Simulation summary

Within r2SCAN, Sr5Si3F (No. 140) is found to have a crystal density of 3.51 g cm⁻³, an energy above the convex hull of competing phases of 7 meV atom⁻¹, an E_coh of 3.76 eV atom⁻¹ and a DOS at the Fermi level of 0.43 per eV per atom.
Within r2SCAN, MoSn15Ge31Si16N (No. 1) is found to have a crystal density of 4.96 g cm⁻³, an energy above the convex hull of competing phases of 139 meV atom⁻¹, an E_coh of 3.89 eV atom⁻¹ and a DOS at the Fermi level of 0.11 per eV per atom.
Within r2SCAN+rVV10, CrWSiO8 (No. 20) is found to have a crystal density of 3.84 g cm⁻³, an energy above the convex hull of competing phases of 84 meV atom⁻¹ and an E_coh of 5.83 eV atom⁻¹.
Within r2SCAN, hexagonal ZnTiO3 is found to have a crystal density of 5.20 g cm⁻³, an energy above the convex hull of competing phases of 9 meV atom⁻¹ and an E_coh of 5.59 eV atom⁻¹. In the lab, it shows a density of 5.16 g/cm³.
BiSb2Te4 (No. 166) was studied in r2SCAN+rVV10, where its crystal density equals 6.95 g cm⁻³, its energy above the convex hull of competing phases equals 78 meV atom⁻¹, its E_coh equals 2.67 eV atom⁻¹ and its DOS at the Fermi level equals 0.49 per eV per atom.
Within r2SCAN+rVV10, TlPb2BiTe4 (No. 123) is found to have a crystal density of 8.27 g cm⁻³, an energy above the convex hull of competing phases of 71 meV atom⁻¹, an E_coh of 2.99 eV atom⁻¹ and a DOS at the Fermi level of 0.18 per eV per atom.
Sc6FePd2 (No. 189) was studied in r2SCAN, where its crystal density equals 4.92 g cm⁻³, its energy above the convex hull of competing phases equals 81 meV atom⁻¹, its E_coh equals 4.50 eV atom⁻¹ and its DOS at the Fermi level equals 1.05 per eV per atom.
KCu5Si3 (No. 63) was studied in PBEsol, where its crystal density equals 5.31 g cm⁻³, its energy above the convex hull of competing phases equals 72 meV atom⁻¹ and its DOS at the Fermi level equals 0.32 per eV per atom.
Ga8Se9 (No. 156) was studied in r2SCAN+rVV10, where its crystal density equals 5.10 g cm⁻³, its energy above the convex hull of competing phases equals 24 meV atom⁻¹ and its E_coh equals 3.50 eV atom⁻¹.
cubic Sc2O3 (Ia-3) (no spin) was studied in r2SCAN+U, where its crystal density equals 3.85 g cm⁻³. As measured, Sc2O3 (Ia-3) has a density of 3.86 g/cm³ (calculated theoretical (pore-free) density).
Within r2SCAN, Ir2Ga2Sn (No. 54) is found to have a crystal density of 12.88 g cm⁻³, an energy above the convex hull of competing phases of 27 meV atom⁻¹, an E_coh of 5.01 eV atom⁻¹ and a DOS at the Fermi level of 0.16 per eV per atom.
Within r2SCAN, KInO2 (No. 61) is found to have a crystal density of 4.39 g cm⁻³, an energy above the convex hull of competing phases of 111 meV atom⁻¹ and an E_coh of 3.94 eV atom⁻¹.
Within r2SCAN, FrLi2Al6Sb3Te6 (No. 115) is found to have a crystal density of 4.46 g cm⁻³ and an energy above the convex hull of competing phases of 33 meV atom⁻¹.
Within r2SCAN+rVV10, Ba23YBiTh7S56 (No. 8) is found to have a crystal density of 4.63 g cm⁻³, an energy above the convex hull of competing phases of 18 meV atom⁻¹ and an E_coh of 5.08 eV atom⁻¹.
Within r2SCAN, B2 CuBe is found to have a crystal density of 6.31 g cm⁻³, an energy above the convex hull of competing phases of -2 meV atom⁻¹, an E_coh of 3.96 eV atom⁻¹ and a DOS at the Fermi level of 0.23 per eV per atom.
Within r2SCAN+rVV10, KBiSe2 (R-3m) is found to have a crystal density of 5.64 g cm⁻³, an energy above the convex hull of competing phases of -66 meV atom⁻¹ and an E_coh of 3.14 eV atom⁻¹.